First-principles data

Compound  Symmetry  System  Method  Remark  Result  measured
H8Fe3P2O12  No. 14  -  DFT-PBEsol  -  maximum spin magnetic moment on a single atom 3.459 μ_B  ordered moment 4.6 μB (for Fe, neutron diffraction)
Sr3In4O9  R32  -  DFT-PBEsol  -  average volume per atom 14.6 Å³ per atom  -
kesterite Cu2ZnSnSe4  No. 82  -  DFT-r2SCAN  -  E_form -0.48 eV per atom  formation enthalpy -391.91 kJ/mol (298 K, calorimetry from elements)
Na2SiSe3  No. 36  (001) plane strained biaxially by +1%  HSE06+BSE  -  lowest direct exciton binding energy 0.825 eV  -
ordered Hg0.2Mg0.4Zn0.4Se0.2Te0.8  No. 8  -  DFT-PBEsol  -  E_form -0.54 eV per atom  -
Al4Nb3C6  R-3m  -  DFT-PBEsol  -  electronic DOS in a window of about ±0.4 eV centered on the Fermi energy 0.257 states/eV per atom  -
Ta7Pt6  No. 166  -  DFT-r2SCAN  -  average volume per atom 16.7 Å³ per atom  -
HFeOSe  No. 6  (010) plane strained biaxially by -2%  DFT-r2SCAN  -  computed band gap 0.00 eV  -
Cs2LiCrBr6  No. 164  ↑↑↓ spin order  DFT-PBEsol  -  magnetic moment 0.10 μB per atom  -
Nb3Al2  No. 127  -  r²SCAN-L  -  electronic DOS in a window of about ±0.2 eV centered on the Fermi energy 0.404 states/eV per atom  -
Cs2KAsF6  Fm-3m  -  N12-SX  -  computed direct gap Eg,dir 6.159 eV  -
HfPt2Se6  C2/m  -  rSCAN  doubtful: it includes the strain energy of another functional's geometry  E_form -0.77 eV per atom  -
NiTa2O6  Cmmm  -  DFT-r2SCAN  not the ground state  density ρ 8.394 g/cm³; mean distance to the closest neighbouring atom 1.952 Å; a 6.594 Å; length of lattice vector b 6.675 Å; lattice parameter c 9.287 Å  -
Li3Ge  No. 225  -  DFT-PBEsol  -  bulk modulus 35 GPa  -
In2Al6As7Sb  P3m1  -  PET-OMat-S (machine-learned potential)  -  average volume per atom 25.6 Å³ per atom  -
MgNa2SnTe4  No. 82  -  DFT-r2SCAN  doubtful: it relaxed to a cell whose proportions differ from the given one's by over 8%  average volume per atom 37.6 Å³ per atom  -
In2BiTe  No. 123  -  DFT-HSE06  -  frequency of the lowest Γ-point optical mode (negative values denote imaginary frequencies) 11.09 1/cm  -
LaZr2Pb  No. 63  in the unit cell of LaZr2Sn  MACE-MPA-0 (machine-learned potential)  -  VRH shear modulus G 21.26 GPa; modulus of elasticity (Hill average) 57.71 GPa; Poisson's ratio from the Hill-averaged bulk and shear moduli 0.357; polycrystalline longitudinal sound velocity 3.490 km/s; polycrystalline shear wave velocity 1.644 km/s; elastic-constant Debye temperature TD 181.6 K  -
Sc2Ga2SnO8  No. 12  -  DFT-HSE06  -  computed direct gap Eg,dir 5.101 eV  -
Ti4NiRh  No. 123  (001) plane strained biaxially by -2%  DFT-r2SCAN  -  a 2.968 Å; lattice parameter c 9.970 Å; density ρ 6.674 g/cm³; mean distance to the closest neighbouring atom 2.631 Å; distance from rhodium to the closest atom in its first coordination shell 2.660 Å; longest Rh–neighbour distance in the first coordination sphere 2.660 Å  -
Sr4PdCuZn2  No. 174  -  DFT-PBEsol  doubtful  electronic DOS in a window of about ±0.4 eV centered on the Fermi energy 0.714 states/eV per atom; energy per atom referenced to the P-6m2 atomic arrangement 0.546 meV atom⁻¹  -
Hf5C4O  No. 71  -  DFT-r2SCAN  doubtful: two programs disagree under PBEsol  lattice parameter c 16.43 Å  -
Hf3Ir4Si4  No. 71  -  SevenNet-l3i5 (machine-learned potential)  -  bulk modulus 230 GPa  -
NaZnAsO4  No. 82  -  DFT-PBEsol  -  elastic stiffness constant C33 28.05 GPa; elastic stiffness constant C44 27.35 GPa; Poisson's ratio from the Hill-averaged bulk and shear moduli 0.296; polycrystalline longitudinal sound velocity 3.820 km/s; polycrystalline shear wave velocity 2.057 km/s; elastic-constant Debye temperature TD 280.6 K  -